When LiF (Fm-3m) is measured, the band gap is 14.0 eV (rock-salt, approximate). With PBE0@PBE, we obtain for griceite (lithium fluoride) a computed widest band gap in the vicinity of the Fermi level of 12.26 eV and a computed energy gap between occupied and unoccupied states of 12.26 eV.

Calculations on a neutral Al self-interstitial (Al_i) in trigonal Al3 As5 Ga3 Sb1 in P3m1 (supercell size: 36 atoms) with PBE0 (remark: doubtful) yield a computed widest band gap in the vicinity of the Fermi level of 1.000 eV, a net spin magnetisation per cell of 0.000 Bohr magnetons and a largest local magnetic moment (spin contribution) of 0.000 Bohr magnetons.

Experimentally, GaP (F-43m) has a band gap of 2.25 eV (zincblende, 300 K). Calculations on zinc-blende GaP in F-43m with HSE06@PBE (remark: doubtful: the k-points may have missed a band edge, or a crossing of bands) yield a computed widest band gap in the vicinity of the Fermi level of 2.283 eV and a computed energy gap between occupied and unoccupied states of 2.283 eV.

With r²SCAN, we obtain for neutral antisite Se on the S sublattice (Se_S) (site 1 of 3) in monoclinic Mg2 S1 Se1 in Cm (supercell size: 36 atoms) a computed widest band gap in the vicinity of the Fermi level of 3.607 eV and a computed energy gap between occupied and unoccupied states of 3.607 eV.

With GGA-PBE, we obtain for tetragonal Ba1 H4 Sr1 in P4/mmm a computed widest band gap in the vicinity of the Fermi level of 0.746 eV and a computed energy gap between occupied and unoccupied states of 0.746 eV.

Calculations on rhombohedral Ge1 Mg1 O6 Sn1 Zn1 in R3 with HSE06@PBE yield a computed widest band gap in the vicinity of the Fermi level of 4.145 eV and a computed energy gap between occupied and unoccupied states of 4.145 eV.

With HSE, we obtain for a neutral vacancy on the O sublattice (V_O) (3-fold site) in tetragonal Ge1 O8 Zr3 in I-42m (supercell size: 24 atoms) a computed widest band gap in the vicinity of the Fermi level of 3.137 eV and a computed energy gap between occupied and unoccupied states of 1.667 eV.

Calculations on SnSi2C3 in Imm2 with HSEsol yield a computed widest band gap in the vicinity of the Fermi level of 1.817 eV and a computed energy gap between occupied and unoccupied states of 1.817 eV.

Calculations on K2CaC2O6 in R-3m with GGA-PBE yield a computed widest band gap in the vicinity of the Fermi level of 4.403 eV and a computed energy gap between occupied and unoccupied states of 4.403 eV.

Calculations on tetragonal manganese sulfide (MnS) in I-4m2 with GGA-PBE yield a computed widest band gap in the vicinity of the Fermi level of 1.114 eV and a computed energy gap between occupied and unoccupied states of 1.114 eV.

Calculations on orthorhombic O8 Pb1 Sn3 in Cmmm with B3LYP yield a computed widest band gap in the vicinity of the Fermi level of 1.646 eV and a computed energy gap between occupied and unoccupied states of 1.646 eV.

Calculations on As substituting for Se (next to 3 W) in MoWTe2Se2 in P3m1 (12.5% As) with DFT-LDA yield a computed widest band gap in the vicinity of the Fermi level of 0.301 eV and a computed energy gap between occupied and unoccupied states of 0.000 eV.

With GGA-PBEsol, we obtain for beta-yttrium disilicate a computed widest band gap in the vicinity of the Fermi level of 4.741 eV and a computed energy gap between occupied and unoccupied states of 4.741 eV.

Calculations on a sheet of InS with GGA-PBE yield a computed widest band gap in the vicinity of the Fermi level of 1.915 eV and a computed energy gap between occupied and unoccupied states of 1.915 eV.

Calculations on neutral antisite Cd on the Te sublattice (Cd_Te) in orthorhombic Cd2 Mg2 Se3 Te1 in Pmm2 (supercell size: 32 atoms) with HSE06@PBE yield a computed widest band gap in the vicinity of the Fermi level of 1.348 eV and a computed energy gap between occupied and unoccupied states of 1.348 eV.

Experimentally, unstrained O4 Si1 Zr1 (phase not stated) has a band gap of 6.5 eV (approximate). With PBE0, we obtain for tetragonal O4 Si1 Zr1 in I-4m2 ((001) biaxial strain ε∥ = -3.6%, ordered-cell indexing) a computed widest band gap in the vicinity of the Fermi level of 5.600 eV and a computed energy gap between occupied and unoccupied states of 5.600 eV.